Simulation summary

transition-state theory on optB88-vdW//r2SCAN+rVV10 run on amorphous Si3N4 with 4.3 NH2 and 4.3 NH per nm², reaction N-H* + Hf(NMe2)4 → N-Hf(NMe2)3* + HNMe2 (Hf(NMe2)4 = tetrakis(dimethylamido)hafnium) at a full inhibitor layer of 1,2,4-triazole (bound by triazole + NH2* → C2H2N3* + NH3; 3.4 per nm²), less one molecule per cell,, 1.16 nm² cell, gas at 10 Pa (remark: not checked against measurements; its edge-sharing tetrahedra may be unusually reactive; one patch of a glass that a learned potential made; the slab has a lower form; with estimated vibrations) finished: Arrhenius activation energy for reaction from the adsorbed state (250 °C) = 1.15 eV, lg(k/s⁻¹) for the reaction starting from the adsorbed state, 250 °C = 2.0, log10 of the reactive sticking coefficient at 250 °C = -7.2
transition-state theory on rev-vdW-DF2//r2SCAN+rVV10 run on amorphous HfO₂ substrate (OH coverage 6.7 nm⁻²) bearing the MoF₅* and F* fragments of MoF₆ in a relaxed configuration where Mo has pulled one O off the surface, reaction MoOF5* + H2 → MoHOF4* + HF, 1.19 nm² surface unit cell, gas-phase pressure of 10 Pa (remark: not checked against measurements; a higher saddle may lie on the way; an unconfirmed saddle; one patch of a glass that a learned potential made; the precursor's own reaction is doubtful; with estimated vibrations) finished: Arrhenius activation energy for reaction from the adsorbed state (250 °C) = 1.41 eV, lg(k/s⁻¹) for the reaction starting from the adsorbed state, 250 °C = -1.6, lg(k_rev/s⁻¹), T = 250 °C = 10.2, log10 of the reactive sticking coefficient at 250 °C = -15.0
transition-state theory on r2SCAN+rVV10 run on bare TiN(100) surface, reaction Ru(chd)(CO)3 → Ru(chd)(CO)2* + CO* (Ru(chd)(CO)3 = tricarbonyl(1,3-cyclohexadiene)ruthenium) at a full inhibitor layer of butanethiol (bound by BuSH → C4H9S* + ½ H2; 5.6 per nm²), less one molecule per cell,, 1.78 nm² surface unit cell, gas-phase pressure of 10 Pa (remark: not checked against measurements; an upper limit; from a constrained structure, not a true saddle; the inhibitors move aside, over an unknown barrier; the reference layer relaxed to a lower form; the true top may be higher; with estimated vibrations) finished: Arrhenius activation energy for reaction from the adsorbed state (250 °C) = 2.29 eV, log10 of the pre-exponential factor for the reaction from the adsorbed state in s⁻¹ at 250 °C = 11.3, lg(k/s⁻¹) for the reaction starting from the adsorbed state, 250 °C = -10.7, log10 of the reactive sticking coefficient at 250 °C = -25.2
transition-state theory on rev-vdW-DF2//r2SCAN+rVV10 run on Si(100)-(2×1), with one Cl on each dimer atom, reaction SnCl4 → SnCl3* + Cl* (opening one of the surface's Si-Si bonds), 1.18 nm² cell, gas at 10 Pa (remark: this method missed its lab check on sticking probabilities; a lower path may exist; its electronic state is in doubt) finished: Arrhenius activation energy for reaction from the adsorbed state (250 °C) = 2.04 eV, lg(k/s⁻¹) for the reaction starting from the adsorbed state, 250 °C = -6.9, lg(k_rev/s⁻¹), T = 250 °C = 7.6, base-10 logarithm of the per-site forward rate in s⁻¹ at 250 °C, assuming no reverse reaction = -17.1